GGA-PBEsol predicts that MgHg2ZnTe4 [P-4m2] has an average volume per atom of 32.4 Å^3/atom.
GGA-PBEsol gives NaLaSn2O6 [P4/mmm] an average volume per atom of 13.2 Å^3/atom.
PET-OMAD-S (machine-learned potential) predicts that Sc6IrSe2 [P-62m] has an average volume per atom of 19.5 Å^3/atom.
HSE12s+SOC gives In2BiSe [C2/m] an average volume per atom of 28.0 Å^3/atom.